tetragonal Ti2W2N3 (I4/mmm, No. 139) / PET-OMat-S (machine-learned potential) / lowest optical phonon at the zone centre (negative if imaginary): 76.03 cm⁻¹
tetragonal Ti4CoAg (P4/mmm, No. 123) / EAM (force field) (remark: doubtful: it relaxed to a cell whose proportions differ from the given one's by over 8%) / lowest optical phonon at the zone centre (negative if imaginary): 77.20 cm⁻¹
LaOs2Hg2C (P4/mmm) / HSE / lowest optical phonon at the zone centre (negative if imaginary): 50.07 cm⁻¹
cubic Ru3Ge (Pm-3m, No. 221) / HSE / lowest optical phonon at the zone centre (negative if imaginary): 95.04 cm⁻¹
rhombohedral Ru3Ni2Si5 (R-3m, No. 166) / PET-OMat-S (machine-learned potential) / lowest optical phonon at the zone centre (negative if imaginary): -61.42 cm⁻¹
hexagonal WV3C2N2 (P-6m2, No. 187) / PET-OMat-S (machine-learned potential) / lowest optical phonon at the zone centre (negative if imaginary): 123.7 cm⁻¹
cubic Ti7Co (Pm-3, No. 200) / EAM (force field) / lowest optical phonon at the zone centre (negative if imaginary): 56.36 cm⁻¹
Y4IrNi3 (I4/mmm) / GGA-PBEsol / lowest optical phonon at the zone centre (negative if imaginary): 53.50 cm⁻¹